Computed values

Compound & Symmetry & Functional & Result \\
\hline
Al2 Pt9 Ti1 & P4/mmm & DFT (r2SCAN) & interband ε2 (0.5 eV) 21; interband ε2 (0.75 eV) 31; interband ε2 (1 eV) 30; interband ε2 (1.25 eV) 35; interband ε2 (1.5 eV) 31; interband ε2 (2 eV) 39 \\
HfTaAl2 & P4/mmm & DFT (r2SCAN) & interband ε2 (0.5 eV) 27; interband ε2 (0.75 eV) 36; interband ε2 (1 eV) 33; interband ε2 (1.25 eV) 26; interband ε2 (1.5 eV) 22; interband ε2 (2 eV) 17 \\
Au1 Ga1 Zn1 & F-43m & DFT (r2SCAN) & interband ε2 (0.5 eV) 40; interband ε2 (0.75 eV) 29; interband ε2 (1 eV) 26; interband ε2 (1.25 eV) 23; interband ε2 (1.5 eV) 16; interband ε2 (2 eV) 7.0 \\
Al5 Co1 Ni4 & P4/mmm & DFT (r2SCAN) & interband ε2 (0.5 eV) 25; interband ε2 (0.75 eV) 22; interband ε2 (1 eV) 10; interband ε2 (1.25 eV) 7.9; interband ε2 (1.5 eV) 7.6; interband ε2 (2 eV) 7.1 \\
As1 S1 Y1 & P4/nmm & DFT (r2SCAN) & interband ε2 (3 eV) 6.2; interband ε2 (5 eV) 8.3 \\
P2 Sn2 Sr1 & P-3m1 & r2SCAN+rVV10 & interband ε2 (0.5 eV) 0.02; interband ε2 (0.75 eV) 0.23; interband ε2 (1 eV) 0.55; interband ε2 (1.25 eV) 1.1; interband ε2 (1.5 eV) 3.7; interband ε2 (2 eV) 5.5 \\
Au1 Bi2 Rh1 & P-3m1 & DFT (r2SCAN) & interband ε2 (0.5 eV) 44; interband ε2 (0.75 eV) 40; interband ε2 (1 eV) 37; interband ε2 (1.25 eV) 30; interband ε2 (1.5 eV) 33; interband ε2 (2 eV) 25 \\
Ca1 Y4 Zn5 & P4/mmm & DFT (r2SCAN) & interband ε2 (3 eV) 13; interband ε2 (5 eV) 4.3 \\